Computed values

The reaction Se-Se + HBr → Se-Br + H-Se of one molecule with one Se-Se bond in amorphous GeSe2 network (at one 2.36 Å bond picked as typical, with the attacked Se bonded to 1 Ge and 1 Se, and the leaving Se to 1 Se and 1 Ge at an angle of 101° to the bond) was studied in r²SCAN+rVV10 (remark: a learned potential made the glass; other bonds change too), where its zero-point correction to the transition-state energy (relative to the free gas and the empty glass) equals 0.02 eV.